LuYO2(O2) in Cm, monoclinic | Boltzmann equation in r2SCAN | ratio of coherence conductivity κc to total lattice thermal conductivity κL at 300 K (BTE with the r2SCAN functional): 1.01 % | anisotropy factor κ_lat(max)/κ_lat(min) at T = 300 K from the BTE with the r2SCAN meta-GGA: 1.43 | minimum over directions of the lattice thermal conductivity κl at 300 K from r2SCAN Boltzmann transport: 12.52 W/m·K | average frequency-normalised phonon linewidth at 300 K (Boltzmann transport, r2SCAN): 1.21 % | directionally averaged lattice contribution to the thermal conductivity at 300 K (DFT, r2SCAN): 15.7 W/m·K
MgBeTe2 in I-42d | Boltzmann equation in r2SCAN+rVV10 | ratio of coherence conductivity κc to total lattice thermal conductivity κL at 300 K (BTE with the r2SCAN functional): 1.00 % | anisotropy factor κ_lat(max)/κ_lat(min) at T = 300 K from the BTE with the r2SCAN meta-GGA: 1.13 | minimum over directions of the lattice thermal conductivity κl at 300 K from r2SCAN Boltzmann transport: 14.19 W/m·K | average frequency-normalised phonon linewidth at 300 K (Boltzmann transport, r2SCAN): 0.50 % | orientation-averaged phonon thermal conductivity at 300 K from r²SCAN Boltzmann transport calculations: 15.38 W/m·K
Ba2SrTeO6 in R-3, rhombohedral | Boltzmann equation in r2SCAN | ratio of coherence conductivity κc to total lattice thermal conductivity κL at 300 K (BTE with the r2SCAN functional): 34.45 % | anisotropy factor κ_lat(max)/κ_lat(min) at T = 300 K from the BTE with the r2SCAN meta-GGA: 1.04 | minimum over directions of the lattice thermal conductivity κl at 300 K from r2SCAN Boltzmann transport: 0.86 W/m·K | average frequency-normalised phonon linewidth at 300 K (Boltzmann transport, r2SCAN): 7.06 % | directionally averaged lattice contribution to the thermal conductivity at 300 K (DFT, r2SCAN): 0.866 W/m·K
La2SnO in P4/nmm, tetragonal | Boltzmann equation in r2SCAN | ratio of coherence conductivity κc to total lattice thermal conductivity κL at 300 K (BTE with the r2SCAN functional): 2.00 % | average frequency-normalised phonon linewidth at 300 K (Boltzmann transport, r2SCAN): 1.30 %
MgBeSi2P4 in I-4, tetragonal | Boltzmann equation in r2SCAN | ratio of coherence conductivity κc to total lattice thermal conductivity κL at 300 K (BTE with the r2SCAN functional): 0.25 % | anisotropy factor κ_lat(max)/κ_lat(min) at T = 300 K from the BTE with the r2SCAN meta-GGA: 1.03 | minimum over directions of the lattice thermal conductivity κl at 300 K from r2SCAN Boltzmann transport: 35.90 W/m·K | average frequency-normalised phonon linewidth at 300 K (Boltzmann transport, r2SCAN): 0.41 % | orientation-averaged phonon thermal conductivity at 300 K from r²SCAN Boltzmann transport calculations: 36.26 W/m·K
orthorhombic copper cadmium germanium sulfide | Boltzmann equation in r2SCAN | ratio of coherence conductivity κc to total lattice thermal conductivity κL at 300 K (BTE with the r2SCAN functional): 2.76 % | anisotropy factor κ_lat(max)/κ_lat(min) at T = 300 K from the BTE with the r2SCAN meta-GGA: 1.29 | minimum over directions of the lattice thermal conductivity κl at 300 K from r2SCAN Boltzmann transport: 3.77 W/m·K | average frequency-normalised phonon linewidth at 300 K (Boltzmann transport, r2SCAN): 2.72 % | directionally averaged lattice contribution to the thermal conductivity at 300 K (DFT, r2SCAN): 4.46 W/m·K
chalcopyrite AgGaSe2 in I-42d | Boltzmann equation in r2SCAN | ratio of coherence conductivity κc to total lattice thermal conductivity κL at 300 K (BTE with the r2SCAN functional): 15.11 % | anisotropy factor κ_lat(max)/κ_lat(min) at T = 300 K from the BTE with the r2SCAN meta-GGA: 1.15 | minimum over directions of the lattice thermal conductivity κl at 300 K from r2SCAN Boltzmann transport: 0.74 W/m·K | average frequency-normalised phonon linewidth at 300 K (Boltzmann transport, r2SCAN): 5.08 % | directionally averaged lattice contribution to the thermal conductivity at 300 K (DFT, r2SCAN): 0.815 W/m·K; vs experimental value: thermal conductivity = 0.011 W/(cm K), or 1.1 W/(m K) (chalcopyrite, single crystal)
Mg2AsN3 in Cmc21 | Boltzmann equation in r2SCAN | ratio of coherence conductivity κc to total lattice thermal conductivity κL at 300 K (BTE with the r2SCAN functional): 0.62 % | anisotropy factor κ_lat(max)/κ_lat(min) at T = 300 K from the BTE with the r2SCAN meta-GGA: 1.24 | minimum over directions of the lattice thermal conductivity κl at 300 K from r2SCAN Boltzmann transport: 39.56 W/m·K | average frequency-normalised phonon linewidth at 300 K (Boltzmann transport, r2SCAN): 0.62 % | orientation-averaged phonon thermal conductivity at 300 K from r²SCAN Boltzmann transport calculations: 43.26 W/m·K